First-principles data

formula	symmetry	theory	result	measured
MnPtO4	I41md	DFT (r2SCAN)	V/N 10 Å3/atom	-
SrLa2B15H2	I4/mmm	DFT (r2SCAN)	calculated band gap 0.0 eV	-
germanium(IV) oxide (GeO2)	I4/m	B3LYP, of the electrons alone, at long wavelengths	linear birefringence 0.128; RI 1.815	GeO2 (hexagonal, P3121): size of the birefringence = 0.04; GeO2 (phase not stated): refractive index = 2.016 (at 589 nm, cation coordination 6, mean if anisotropic)
Cd4SeS3	Pmn2_1	hybrid DFT (HSE06)	calculated band gap 2.0 eV	-